Pd-Au compound PdAu [C2/m, monoclinic]
functional: HSE03
remark: doubtful: the average over energy may be far from the value at the Fermi level itself, and can even change the other way
electronic DOS in a window of about ±0.4 eV centered on the Fermi energy: 0.562 states/eV per atom

Ca-Ir-In compound CaIrIn$_{4}$ [Pmma, orthorhombic]
functional: LDA
electronic DOS in a window of about ±0.4 eV centered on the Fermi energy: 0.251 states/eV per atom